Computed values

MACE-MPA-0 (machine-learned potential) predicts that $\mathrm{Sn_{Al}}$ in HfAlC$_{2}$ [P4/mmm] (1-in-8 replacement) has a substitutional energy of 1.43 eV.

r2SCAN gives $\mathrm{Lu_{Sc}}$ in ScZrSnC [P$\bar{3}$m1] (1-in-8 replacement) a substitutional energy of 0.21 eV.

SevenNet-0 (machine-learned potential) gives Zn substituting for Co in CoSi4 [I4/mmm] (1 in 5) a substitutional energy of 2.64 eV.

SCAN+rVV10 predicts that Ni substituting for Ag in LaAgCdP2 [P3m1] (1 in 9) (remark: doubtful: it includes the strain energy of another functional's geometry) has a substitutional energy of 0.40 eV.

r2SCAN gives $\mathrm{Ti_{Zr}}$ in ZrNi$_{2}$Si$_{2}$ [I4/mmm] (1-in-5 replacement) a substitutional energy of 1.11 eV.

mBEEF predicts that $\mathrm{Pt_{Pd}}$ in CaPdRuGe$_{2}$ [I$\bar{4}$m2] (1-in-5 replacement) (remark: doubtful: it includes the strain energy of another functional's geometry) has a substitutional energy of -0.34 eV.

MACE-MPA-0 (machine-learned potential) predicts that H substituting for O (4-fold site) in Zr3GeO8 [Fmm2] (1 in 16) has a substitutional energy of 3.29 eV.

HSE06+D3(BJ) gives the point defect Sc_V in WVS4 [No. 164] (1-in-6 replacement) a substitutional energy of -0.03 eV.

SevenNet-l3i5 (machine-learned potential) predicts that $\mathrm{Cd_{Hf}}$ in HfCoSi [Pnma] (1-in-8 replacement) has a substitutional energy of 2.41 eV.

OFR2 gives $\mathrm{W_{Sc}}$ in Heusler ScCu$_{2}$Ga (1-in-8 replacement) (remark: doubtful: it includes the strain energy of another functional's geometry) a substitutional energy of 2.62 eV.

HSE06 gives $\mathrm{Se_{As}}$ (next to 4 In) in In$_{3}$AlP$_{2}$As$_{2}$ [P3m1] (1-in-8 replacement) (remark: doubtful: it includes the strain energy of another functional's geometry) a substitutional energy of 0.45 eV.

r2SCAN gives $\mathrm{Br_{Te}}$ in Y$_{2}$TeSe [P4mm] (1-in-8 replacement) a substitutional energy of 0.48 eV.

r2SCAN predicts that $\mathrm{Pb_{Ti}}$ in Ti$_{4}$O$_{5}$ [I4/m] (1-in-16 replacement) has a substitutional energy of 6.39 eV.

MACE-MPA-0 (machine-learned potential) predicts that $\mathrm{Cd_{Ga}}$ in LaAuGa$_{2}$Al$_{4}$ [P4/mmm] (1-in-8 replacement) has a substitutional energy of 0.79 eV.

HSE06 predicts that Ni substituting for Al (site 1 of 3) in AgAl5 [P-3m1] (1 in 20) has a substitutional energy of -0.94 eV.

r2SCAN predicts that Bi substituting for Te (next to 2 Cd and 2 Hg) in Cd4HgS3Te2 [Cm] (1 in 6) (remark: doubtful) has a substitutional energy of 1.58 eV.

r2SCAN gives Se substituting for Br (next to 3 Sc and 1 Y) in Y2Sc2BBr5 [C2/m] (1 in 15) a substitutional energy of -0.28 eV.

TPSS predicts that $\mathrm{Lu_{Mg}}$ in MgB$_{4}$ [Pnma] (1-in-8 replacement) (remark: doubtful: it includes the strain energy of another functional's geometry) has a substitutional energy of -0.99 eV.

r2SCAN gives $\mathrm{Nb_{Ta}}$ (site 3 of 3) in Ta$_{5}$Mo$_{3}$ [C2/m] (1-in-15 replacement) a substitutional energy of 0.08 eV.

r2SCAN predicts that Sn substituting for Ge (next to 3 S) in Ge5SSe3Te [R3m] (1 in 20) has a substitutional energy of -0.53 eV.

MACE-MPA-0 (machine-learned potential) gives $\mathrm{Cd_{Si}}$ in MgCu$_{2}$SiSe$_{4}$ [Pmn2$_{1}$] (1-in-4 replacement) a substitutional energy of 0.60 eV.

rev-vdW-DF2 gives $\mathrm{Cu_{Pt}}$ in Mg$_{4}$Pt$_{2}$PdAu [R$\bar{3}$m] (1-in-8 replacement) (remark: doubtful: it includes the strain energy of another functional's geometry) a substitutional energy of 1.35 eV.

HSE06 predicts that $\mathrm{Cd_{In}}$ in InGaBAs$_{3}$ [Imm2] (1-in-5 replacement) has a substitutional energy of 0.59 eV.

r2SCAN+rVV10 predicts that $\mathrm{Zr_{Hf}}$ in HfTaB$_{4}$ [P6/mmm] (1-in-4 replacement) has a substitutional energy of 0.00 eV.

r2SCAN+SOC predicts that Pd substituting for Au in Ca2AuAg [Fm-3m] (1 in 8) has a substitutional energy of 0.40 eV.

HSE06 gives $\mathrm{Sn_{Si}}$ (site 4 of 9) in Ge$_{5}$Si$_{9}$C$_{2}$ [Pm] (1-in-18 replacement) (remark: doubtful: it includes the strain energy of another functional's geometry) a substitutional energy of 1.07 eV.

BEEF-vdW predicts that In substituting for Au (5-fold site) in La2PdAu3Ge4 [P4mm] (1 in 12) (remark: doubtful: it includes the strain energy of another functional's geometry) has a substitutional energy of 0.87 eV.

HSE06 gives $\mathrm{Mg_{Ni}}$ in Ni$_{3}$Si [Pm$\bar{3}$m] (1-in-24 replacement) a substitutional energy of 0.43 eV.

r2SCAN gives $\mathrm{Tl_{Cs}}$ in Cs$_{2}$Hg$_{3}$I$_{8}$ [P1] (1-in-4 replacement) a substitutional energy of 2.27 eV.

PET-OMat-S+D3(BJ) (machine-learned potential) gives Cd substituting for Sb (3-fold site) in stibnite Sb2S3 [Pnma] (1 in 16) a substitutional energy of -0.05 eV.

HSE06 gives Br substituting for S (3-fold site) in Mo3S4 [R-3] (1 in 16) (remark: doubtful: it includes the strain energy of another functional's geometry) a substitutional energy of -0.14 eV.

PBEsol gives $\mathrm{Au_{Ag}}$ in AgCd$_{2}$InSe$_{4}$ [I$\bar{4}$2m] (1-in-4 replacement) a substitutional energy of 0.51 eV.